Computed values

compound, symmetry, functional, remark, enthalpy of mixing ΔH_mix from the I-42m end members MnNi4Ge6 and MnNi4Si6 [meV per atom]
Ni4MnSi5Ge, Cm, HSE, doubtful: it includes the strain energy of another functional's geometry, 2.053